Calculated properties

monoclinic Bi$_3$In$_5$S$_{12}$ (C2/m, monoclinic), native S interstitial / r2SCAN with HSE06 band edges (remark: further charges may be stable) / unpaired electron count at charge +5 1 / unpaired electron count at charge +4 0.00 / unpaired electron count at charge +2 0.00 / unpaired electron count at charge 0 0.00 / unpaired electron count at charge -2 0.00
tetragonal lithium scandium oxide (LiScO$_2$) (I4$_1$/amd, tetragonal), C at the O position / r2SCAN with HSE06 band edges / unpaired electron count at charge +4 0.00 / unpaired electron count at charge +2 0.00 / unpaired electron count at charge +1 3 / unpaired electron count at charge 0 2 / unpaired electron count at charge -1 1 / unpaired electron count at charge -2 0.00
triclinic C$_{20}$H$_{14}$N$_2$O$_2$ (P$\bar{1}$, triclinic), Cl at the O position, site 2i at 0.4 0.92 0.67 / r2SCAN+rVV10 with HSE06 band edges (remark: further charges may be stable) / unpaired electron count at charge +1 0.00 / unpaired electron count at charge 0 1
monoclinic C₉H₇AgN₂ (No. 4), hydrogen vacancy, Wyck. 2a, frac. coords. 0.45 0.34 0.78 / r2SCAN+rVV10 with HSE06 band edges / unpaired electron count at charge 0 1 / unpaired electron count at charge -1 0.00
monoclinic PdGeO$_4$ (C2/m, monoclinic), Al at the Ge position / r2SCAN+rVV10 with HSE06 band edges / unpaired electron count at charge +1 2 / unpaired electron count at charge 0 1 / unpaired electron count at charge -1 0.00
tetragonal HfZr$_3$O$_8$ (I$\bar{4}$2m, tetragonal), Al at the Hf position / r2SCAN with HSE06 band edges / unpaired electron count at charge +3 0.00 / unpaired electron count at charge +2 1 / unpaired electron count at charge +1 0.00 / unpaired electron count at charge -1 0.00
triclinic Sr$_4$Hf$_3$SnO$_{12}$ (P$\bar{1}$, triclinic), Li at the Sr position, site 2i at 0.01 0.52 0.25 / r2SCAN with HSE06 band edges / unpaired electron count at charge +1 0.00 / unpaired electron count at charge 0 1 / unpaired electron count at charge -1 0.00
trigonal Na$_{14}$Mg$_2$Te$_9$ (P$\bar{3}$, trigonal), Co at the Mg position / r2SCAN+rVV10 with HSE06 band edges / unpaired electron count at charge +1 4 / unpaired electron count at charge 0 3 / unpaired electron count at charge -1 2
beta-Ga2O3 (C2/m), interstitial Cr / r2SCAN with HSE06 band edges (remark: further charges may be stable) / unpaired electron count at charge +4 2 / unpaired electron count at charge +3 3 / unpaired electron count at charge +1 5 / unpaired electron count at charge 0 4
sulvanite Cu3NbS4 (P-43m), W on Nb's site / r2SCAN with HSE06 band edges / unpaired electron count at charge +1 0.00 / unpaired electron count at charge 0 1 / unpaired electron count at charge -1 2
rhombohedral Li$_4$Ta$_3$NbO$_{12}$ (R3, rhombohedral), interstitial H atom / r2SCAN with HSE06 band edges / unpaired electron count at charge +1 0.00 / unpaired electron count at charge 0 1 / unpaired electron count at charge -1 0.00
SrCaMgSbAs (Cmc21), Mg vacancy / r2SCAN+rVV10 with HSE06 band edges / unpaired electron count at charge +4 0.00 / unpaired electron count at charge +3 1 / unpaired electron count at charge +2 0.00 / unpaired electron count at charge -2 0.00
Cu2CdGeTeS3 (Cm), interstitial H / r2SCAN with HSE06 band edges / unpaired electron count at charge +1 0.00 / unpaired electron count at charge 0 1
monoclinic Li$_2$ZnSnSe$_4$ (Pc, monoclinic), N at the Se position, site 2a at 0.12 0.18 0.5 / r2SCAN with HSE06 band edges (remark: further charges may be stable) / unpaired electron count at charge 0 1 / unpaired electron count at charge -1 0.00
cubic PtIn$_6$Ge$_2$O$_9$ (Fm$\bar{3}$m, cubic), Cr at the Pt position / r2SCAN with HSE06 band edges / unpaired electron count at charge +1 5 / unpaired electron count at charge 0 4 / unpaired electron count at charge -1 3
γ-YDS (P2$_1$/c, monoclinic), Cr at the Y position / r2SCAN with HSE06 band edges / unpaired electron count at charge +2 1 / unpaired electron count at charge +1 2 / unpaired electron count at charge 0 3 / unpaired electron count at charge -1 4 / unpaired electron count at charge -2 5